Calculated properties

Formula  Symmetry  System  Functional  Result
hexagonal FeGa₂Al₆  P6̄2m, #189  (101̄0)-oriented surface, 6.1-Å-thick slab  MS-B86bl  net magnetic moment 0.1 μB/atom
cubic TiNb₂V  F4̄3m, #216  (110)-oriented surface, 9.0-Å-thick slab  DFT (r2SCAN)  work function 4.3 eV